DFT results

r2SCAN+rVV10 with HSE06 band edges predicts that a native As interstitial in AsSbSe3 in Pnma (remark: further charges may be stable) has a (+3/+1) CTL above the VBM of 0.80 eV and a (+3/+1) CTL below the CBM of 0.13 eV. hybrid DFT (HSE06) predicts that a substitutional Dy impurity at the Zn site in F5RhZn in C2/c (remark: further charges may be stable; 4f levels left out) has a (+1/0) CTL above the VBM of 2.52 eV and a (+1/0) CTL below the CBM of 0.71 eV. r2SCAN with HSE06 band edges predicts that a native Zr interstitial in HfO4Zr in Cmmm (remark: further charges may be stable) has a (0/−1) CTL above the VBM of 4.64 eV, a (0/−1) CTL below the CBM of 0.65 eV, a (−1/−2) CTL above the VBM of 4.79 eV, a (−1/−2) CTL below the CBM of 0.51 eV, a (−2/−4) CTL above the VBM of 4.99 eV and a (−2/−4) CTL below the CBM of 0.31 eV. hybrid DFT (HSE06) gives a substitutional O impurity at the Sb site in BiMgSbSr2 in Cmc21 a (+1/0) CTL above the VBM of 0.78 eV, a (+1/0) CTL below the CBM of 0.39 eV, a (0/−1) CTL above the VBM of 1.09 eV and a (0/−1) CTL below the CBM of 0.09 eV. hybrid DFT (HSE06) predicts that a substitutional Zn impurity at the In site next to a substitutional Ti impurity at the In site in bixbyite In2O3 has a (+1/0) CTL above the VBM of 0.58 eV and a (+1/0) CTL below the CBM of 2.02 eV. hybrid DFT (HSE06) predicts that Se vacancy in Bi2Se3 in C2/m (site 4i at 0.43 0 0.14) (remark: further charges may be stable) has a (+2/+1) CTL above the VBM of 0.84 eV, a (+2/+1) CTL below the CBM of 0.00 eV, a (+1/0) CTL above the VBM of 0.84 eV and a (+1/0) CTL below the CBM of 0.00 eV. hybrid DFT (HSE06) predicts that an yttrium–oxygen divacancy in cubic O3Y2 in Ia-3 has a (−1/−2) CTL above the VBM of 4.35 eV, a (−1/−2) CTL below the CBM of 1.31 eV, a (−2/−3) CTL above the VBM of 5.41 eV and a (−2/−3) CTL below the CBM of 0.25 eV. r2SCAN with HSE06 band edges gives a substitutional Mg impurity at the Al site in AlO4V in I-4 (remark: further charges may be stable) a (0/−1) CTL above the VBM of 1.75 eV and a (0/−1) CTL below the CBM of 3.27 eV. hybrid DFT (HSE06) predicts that a vacant Sc site in hexagonal delafossite CuO2Sc has a (−2/−3) CTL above the VBM of 0.83 eV and a (−2/−3) CTL below the CBM of 2.84 eV. r2SCAN with HSE06 band edges gives vanadium on the Sn site in O8SnSrV2 in C2/c a (+1/0) CTL above the VBM of 2.31 eV, a (+1/0) CTL below the CBM of 2.54 eV, a (0/−1) CTL above the VBM of 3.36 eV, a (0/−1) CTL below the CBM of 1.50 eV, a (−1/−2) CTL above the VBM of 4.52 eV and a (−1/−2) CTL below the CBM of 0.33 eV. hybrid DFT (HSE06) gives a substitutional Er impurity at the Hg site in Cd2HgS3 in Cc (remark: 4f levels left out) a (+1/0) CTL above the VBM of 1.51 eV and a (+1/0) CTL below the CBM of 0.01 eV. r2SCAN with HSE06 band edges predicts that a H interstitial in Hf2N2O in P1 has a (+1/−1) CTL above the VBM of 2.11 eV and a (+1/−1) CTL below the CBM of 1.06 eV.